Computed values

a-InGaZnO4, Ga atom (neighbours O at 1.80, 1.86 and 1.87 Å; H at 1.60 Å; nearest metal In at 2.95 Å; 1.6 Å from the defect) at interstitial H (charge -1; as H on metal; nearest metals Ga at 1.6 Å, Zn at 1.8 Å, Zn at 2.9 Å, Zn at 3.2 Å and Zn at 3.3 Å) by LAK on r2SCAN geometries (remark: such values missed their lab check; a learned potential made the glass; the structure isn't a minimum in HSE06; usually not the lowest form at this charge) → ⁷¹Ga QCC (C_Q) 12.1 MHz, asymmetry parameter of the nuclear quadrupole interaction 0.11